{"formula": "amorphous Ga-Zn oxide (Ga:Zn = 1:5)", "case": "Zn atom (bonded to 4 O; 3.64 Å from the defect) at interstitial H (charge -1; as H on metal; nearest metals Zn at 1.6 Å, Zn at 1.8 Å, Zn at 3.0 Å, Zn at 3.0 Å and Zn at 3.2 Å)", "xc": "LAK on r2SCAN geometries", "remark": "such values missed their lab check; a learned potential made the glass; usually not the lowest form at this charge", "C_Q(⁶⁷Zn) [MHz]": 6.5}
{"formula": "outward hopping of atomic F at the Cu(100) facet", "case": "1.7 F/nm², subsurface (2.15–4.3 Å) → surface, most stable sites", "xc": "r2SCAN+rVV10 on rescaled rev-vdW-DF2 geometries", "remark": "not checked against measurements; a lower route may have been missed; the saddle leads to a state with a displaced host atom", "overall energy barrier without zero-point correction [eV]": 0.05}
{"formula": "bare ruthenium (0001) substrate", "case": "band of the umbrella of CH3 bonded to three Ru (one mode per cell) at the reacting site after the step GaMe3 → GaMe2* + Me*, 1.0 nm² supercell", "xc": "rev-vdW-DF2", "remark": "such values missed their lab check in r2SCAN+rVV10; the product may have lower forms", "ω_harm [cm-1]": 1158}
{"formula": "bare GaN (10-10) substrate", "case": "O atom (in O4Ru; bonded to Ru) of reacted RuO4 (split into O3Ru (on Ga and N) and O (on Ga)), 1.01 nm⁻² coverage", "xc": "HSE06 ΔSCF on r2SCAN+rVV10 geometries", "remark": "its lab check passed, but had no case like this; other products may be lower; less sure, as electrons probably drifted into a level that the hole pulls down", "O 1s binding energy (referenced to the vacuum level of the adsorbate-free surface, calibrated to one measured line) [eV]": 535.51}
{"formula": "gallium zinc oxide (amorphous, 1 Ga per 1 Zn)", "case": "O atom (bonded to 2 Ga and 1 Zn; 2.55 Å from the defect) at interstitial H (charge +1; as a hydroxyl; nearest metals Zn at 2.3 Å, Zn at 2.4 Å, Zn at 2.4 Å, Zn at 2.6 Å and Ga at 3.6 Å)", "xc": "r2SCAN meta-GGA", "remark": "such values missed their lab check; a learned potential made the glass", "C_Q(¹⁷O) [MHz]": 5.24, "electric field gradient asymmetry parameter": 0.82}
{"formula": "adsorbate-free monoclinic ZrO2(001) surface after reconstruction", "case": "recoil ejection of Zr from the surface, kick along the outward normal to the Zr atom, which has 5 Zr-O bonds to the surface and lies 0.92 Å below the highest atom, 1.07 nm² cell at 0 K, one trajectory after a recoil of 12.57 eV, the departing fragment being the kicked atoms with any ligands that hung on them, less any that have broken away", "xc": "r2SCAN molecular dynamics", "remark": "may be off, as the trajectory didn't conserve energy well", "height gained by the departing fragment at t = 10.17 fs [Å]": 0.51, "height gained by the departing fragment at t = 22.06 fs [Å]": 1.04, "height gained by the departing fragment at t = 35.79 fs [Å]": 1.58, "height gained by the departing fragment at t = 48.92 fs [Å]": 2.02, "height gained by the departing fragment at t = 66.3 fs [Å]": 2.55, "height gained by the departing fragment at t = 86.32 fs [Å]": 3.01}
{"formula": "3C-SiC", "sg": "F-43m", "case": "B on C's site next to interstitial H, 3C polytype, charge +1, spin 1/2, about C2v symmetry, nucleus: C with 4 Si at 1.88 to 1.89 Å, 6.16 Å from the atom with the most spin, mean of 2 alike", "xc": "HSE06 hybrid DFT", "remark": "probably depends on the cell's size", "A_iso(¹³C) [MHz]": 2.67, "dipolar ¹³C hyperfine coupling constant T (A∥ = a_iso + 2T) [MHz]": 2.52, "net spin within the atom's Voronoi cell [electrons]": 0.022, "spin-up minus spin-down s occupation in the atom's PAW sphere [electrons]": 0.001, "p-projected spin magnetization within the atom's PAW sphere [electrons]": 0.014}
{"formula": "Al4Sb3As", "sg": "P-43m", "case": "As-site B (BAs), chemically ordered alloy", "xc": "r2SCAN+rVV10 with HSE06 band edges", "maximum stable charge state [e]": 0.00, "lowest stable charge state q [e]": -2}